DFT results

[RPBE] Ru diffusion along the coincident-site Mo(110)/TiN(111) heterointerface (Ti-terminated TiN), 14:13 heterointerface supercell, azimuthal angle 0.8°, misfit strain of 0.2% and -2.7% accommodated in TiN (remark: the same calculation in r2SCAN missed its lab check; an idealized interface; may depend on the cell's width): migration activation energy Em of interstitial(cy) Ru parallel to [-111] = 1.31 eV, migration activation energy Em of interstitial(cy) Ru parallel to [1-12] = 1.31 eV